Calculated properties

With r²SCAN, we obtain for Ag$_{3}$Sn intermetallic [No. 194] an average DOS within approximately ±0.4 eV of the Fermi level of 0.251 states/eV per atom.

With MS-PBEl, we obtain for Au substituting for Ir in Cr5Ir [P4/mmm] (1 in 4) (remark: doubtful) an average DOS within approximately ±0.4 eV of the Fermi level of 0.576 states/eV per atom, a spin polarization ratio near the Fermi energy of 58.93 %, a total spin moment per cell of 13.45 μ_B and a maximum site-projected spin moment of 2.706 μ_B.

With PBEsol, we obtain for the calcium palladium antimonide Ca$_{2}$Pd$_{3}$Sb$_{4}$ [No. 139] an average DOS within approximately ±0.4 eV of the Fermi level of 0.408 states/eV per atom.

Calculations on W3Pt11 [Pm] with r²SCAN yield an average DOS within approximately ±0.4 eV of the Fermi level of 0.667 states/eV per atom.

With PBEsol, we obtain for a neutral Pt-on-Mn antisite in TaMnPt2 [P4/mmm] (32-atom cell) an average DOS within approximately ±0.4 eV of the Fermi level of 0.485 states/eV per atom, a spin polarization ratio near the Fermi energy of -43.17 %, a total spin moment per cell of 12.38 μ_B and a maximum site-projected spin moment of 2.383 μ_B.

Calculations on neutral O$_{i}$ in ZnMnAsO [No. 129] (32-atom host supercell) with HSE06 yield an average DOS within approximately ±0.4 eV of the Fermi level of 0.195 states/eV per atom, a spin polarization ratio near the Fermi energy of 17.91 % and a maximum site-projected spin moment of 4.244 μ_B.

Calculations on Au$_{Cu}$ in La$_{3}$Cu$_{4}$Al$_{4}$ intermetallic [No. 121] (1 in every 12 substituted) with PBEsol yield an average DOS within approximately ±0.4 eV of the Fermi level of 0.578 states/eV per atom.

With PBEsol, we obtain for the magnesium zirconium carbide MgZr$_{3}$C$_{2}$ [No. 194] an average DOS within approximately ±0.4 eV of the Fermi level of 0.567 states/eV per atom.

Calculations on neutral V$_{Sr}$ in strontium iridium palladium oxide Sr$_{2}$IrPdO$_{6}$ [No. 2] (30-atom host supercell) with PBEsol (remark: doubtful) yield an average DOS within approximately ±0.4 eV of the Fermi level of 0.490 states/eV per atom, a spin polarization ratio near the Fermi energy of -4.80 %, a total spin moment per cell of 2.138 μ_B and a maximum site-projected spin moment of 0.803 μ_B.

With HSE06, we obtain for L21 Ni$_{2}$CuSb an average DOS within approximately ±0.4 eV of the Fermi level of 0.332 states/eV per atom.

Calculations on Nb (niobium) [No. 194] with r²SCAN yield an average DOS within approximately ±0.4 eV of the Fermi level of 0.807 states/eV per atom.

Calculations on a neutral C interstitial in Sc3HfAl8 [P3m1] (36-atom cell) with HSE06 yield an average DOS within approximately ±0.4 eV of the Fermi level of 0.365 states/eV per atom.

With rev-vdW-DF2, we obtain for GeSiC [No. 8] an average DOS within approximately ±0.4 eV of the Fermi level of 0.110 states/eV per atom.

Calculations on neutral V$_{Cu}$ (site 4 of 5) in AuCu$_{7}$Sn$_{8}$ intermetallic [No. 10] (32-atom host supercell) with rev-vdW-DF2 yield an average DOS within approximately ±0.4 eV of the Fermi level of 0.347 states/eV per atom.

With PBEsol, we obtain for neutral V$_{Te}$ (next to 3 In and 3 Y) in yttrium indium telluride YIn$_{3}$Te$_{4}$ [No. 166] (32-atom host supercell) an average DOS within approximately ±0.4 eV of the Fermi level of 0.352 states/eV per atom.

Calculations on Zr$_{Sc}$ (4-fold site) in Sc$_{8}$CS$_{4}$ [No. 166] (Zr doping level: 12.5%) with TM yield an average DOS within approximately ±0.4 eV of the Fermi level of 0.565 states/eV per atom.

With LDA, we obtain for LaPt4CuGa2 [R-3m] an average DOS within approximately ±0.4 eV of the Fermi level of 0.412 states/eV per atom.

Calculations on I$_{Te}$ in copper nickel telluride Cu$_{3}$NiTe$_{4}$ [No. 215] (1 in every 16 substituted) with AM05 yield an average DOS within approximately ±0.4 eV of the Fermi level of 0.692 states/eV per atom.

With AM05, we obtain for Hf$_{6}$ZrC$_{3}$N$_{4}$ [No. 12] an average DOS within approximately ±0.4 eV of the Fermi level of 0.209 states/eV per atom.

With PBEsol, we obtain for TaRh$_{3}$Co$_{3}$Al intermetallic [No. 38] an average DOS within approximately ±0.4 eV of the Fermi level of 1.160 states/eV per atom.

Calculations on neutral Co$_{Zr}$ (site 1 of 2) in ordered Hf$_{0.25}$Zr$_{0.75}$Co [No. 47] (32-atom host supercell) with PBEsol yield an average DOS within approximately ±0.4 eV of the Fermi level of 0.868 states/eV per atom, a spin polarization ratio near the Fermi energy of 0.86 %, a total spin moment per cell of 4.095 μ_B and a maximum site-projected spin moment of 0.607 μ_B.

With mBEEF, we obtain for La$_{26}$As$_{13}$Te$_{12}$Br [No. 146] an average DOS within approximately ±0.4 eV of the Fermi level of 0.520 states/eV per atom.

With PBEsol, we obtain for Ca$_{3}$ScNSb$_{2}$ [No. 71] an average DOS within approximately ±0.4 eV of the Fermi level of 0.073 states/eV per atom.

Calculations on a neutral F interstitial in CrSb3S8 [R-3m] (24-atom cell) with r2SCAN+rVV10 yield an average DOS within approximately ±0.4 eV of the Fermi level of 0.267 states/eV per atom, a spin polarization ratio near the Fermi energy of -6.24 %, a total spin moment per cell of 3.1 μ_B and a maximum site-projected spin moment of 2.603 μ_B.

Calculations on Zr$_{8}$Cu$_{2}$GaPd intermetallic [No. 89] with AM05 yield an average DOS within approximately ±0.4 eV of the Fermi level of 1.257 states/eV per atom.

With HISS, we obtain for C$_{B}$ in BaAg$_{2}$BSe$_{4}$ [No. 121] (1 in every 4 substituted) an average DOS within approximately ±0.4 eV of the Fermi level of 0.263 states/eV per atom.

Calculations on Pb$_{Sn}$ in Sr$_{5}$Pd$_{2}$Sn intermetallic [No. 69] (1 in every 4 substituted) with PBEsol yield an average DOS within approximately ±0.4 eV of the Fermi level of 0.561 states/eV per atom.

Calculations on Zr$_{3}$HfTi$_{2}$Ge$_{2}$P [No. 38] with r²SCAN yield an average DOS within approximately ±0.4 eV of the Fermi level of 0.412 states/eV per atom and a ΔH$_{mix}$ relative to Zr$_{3}$Ti$_{3}$Ge$_{2}$P (P$\bar{6}$2m) and Zr$_{3}$Hf$_{3}$Ge$_{2}$P (P$\bar{6}$2m) of 7.724 meV atom⁻¹.

With HLE17, we obtain for Sb$_{Ir}$ in LaIrSiN [No. 129] (1 in every 8 substituted) an average DOS within approximately ±0.4 eV of the Fermi level of 0.752 states/eV per atom.

Calculations on Fe$_{6}$Co$_{2}$Pd$_{3}$Ni intermetallic [No. 99] with LDA yield an average DOS within approximately ±0.4 eV of the Fermi level of 0.985 states/eV per atom, a spin polarization ratio near the Fermi energy of -48.90 % and a maximum site-projected spin moment of 2.787 μ_B.

With HSE06, we obtain for a vanadium-on-tungsten substitution (site 1 of 2) in ordered W$_{1.5}$Mo$_{1.5}$Al [No. 25] (1 in every 12 substituted) an average DOS within approximately ±0.4 eV of the Fermi level of 0.326 states/eV per atom.

Calculations on Zn$_{Ir}$ in IrO$_{2}$ (iridium oxide) [No. 205] (1 in every 16 substituted) with r²SCAN yield an average DOS within approximately ±0.4 eV of the Fermi level of 0.585 states/eV per atom.